First-principles data

compound, symmetry, case, functional, mean density of states in a window of roughly ±0.4 eV centred on EF [states/eV per atom]
Mg4Au6InHg, P2/m, -, HSE06, 0.215
orthorhombic HfIrRhNi, "Pmmm, #47", "neutral Ni on the Ir site, 32 atoms/cell", PBEsol, 0.869
monoclinic Au₄Ag₇Sb, "C2/m, #12", "neutral Ag vacancy (site 3 of 4), 36 atoms/cell", mTASK, 0.234
trigonal ZrNb₃Al₂C₂, "P3m1, #156", -, r2SCAN+D3(BJ), 0.341
tetragonal Mg₂Au₂Ag, "P4/mbm, #127", -, LDA, 0.300
cubic W₃Ge, "Pm-3n, #223", "neutral Ge on the W site, 32 atoms/cell", r²SCAN, 0.452
tetragonal Ti₂Pt, "I4/mmm, #139", "neutral N interstitial, 27 atoms/cell", SOGGA, 0.788
tetragonal LaGa₆, "P4/nbm, #125", "Ge substituting for Ga (5-fold site), 1-in-24 replacement", LDA, 0.227
trigonal TaNbW₂Se₈, "P3m1, #156", "neutral Se vacancy (site 2 of 8), 36 atoms/cell", r2SCAN+rVV10, 0.385
rhombohedral TiCuAl₅, "R3m, #160", -, HSE06, 0.467
tetragonal BaTi₄O₆, "P4/mmm, #123", "neutral O vacancy (6-fold site), 33 atoms/cell", HSE06, 0.320
orthorhombic Pd₃B, "Pnma, #62", "Pt substituting for Pd (13-fold site), 1-in-24 replacement", r²SCAN, 0.354
Ba2SrSn2Sb4, C2/m, "Ge substituting for Sb (7-fold site), 1 in 16", PBEsol, 0.344
cubic iridium dioxide (IrO₂), "Pa-3, #205", "H substituting for O, H doping level: 12.5%", PBEsol, 0.504
L12 TaRh₃, -, "Al substituting for Rh, Al doping level: 16.7%", MS-PBEl, 0.499
hexagonal WRh₃, "P6₃/mmc, #194", "Pd substituting for W, 1-in-6 replacement", HSE06, 0.683